Computed values

Compound & Symmetry & Method & Remark & Debye mean of the sound speeds [km/s] & Highest sound speed in any direction [km/s] & Lowest sound speed in any direction [km/s] & Acoustic impedance of a polycrystal [MRayl] & Least lattice thermal conductivity at 300 K by Cahill's model [W/(m K)] \\
\hline
OSb2Yb4 & I4/mmm, tetragonal & r²SCAN & metallic, and in good metals electrons carry most of the heat & 2.27 & 3.70 & 1.82 & 32.0 & 0.48 \\
KMoO6V & Cm, monoclinic & GGA-PBEsol & - & 2.52 & 7.00 & 1.66 & 16.6 & 0.83 \\
Br4HgTl2 & Pbam, orthorhombic & GGA-PBEsol & - & 1.09 & 2.23 & 0.72 & 13.8 & 0.22 \\
silver tetrabromomercurate (Ag2HgBr4) & Cmmm, orthorhombic & GGA-PBEsol & - & 1.35 & 2.73 & 1.08 & 17.5 & 0.31 \\